- Ge₃SSeTe(112̄0) surface [P3m1, trigonal], film thickness 6.0 Å: DFT (PBEsol) mean nearest-neighbour (NN) spacing 2.479 angstrom, separation of the film's two opposite outermost atomic planes 4.121 angstrom, minimum interatomic distance 2.228 angstrom
- Sr3CaZn2N4 [Amm2]: PW91 conduction-band effective mass 0.35 m_0
- CuPt(110) surface [P4/mmm, tetragonal], film thickness 9.8 Å: MEAM (force field) surface energy 2.01 J m⁻²
- Ga₂ScAlO₆ [P1, triclinic]: HSE06+D3(BJ)-ATM calculated VBM–CBM gap 4.89 eV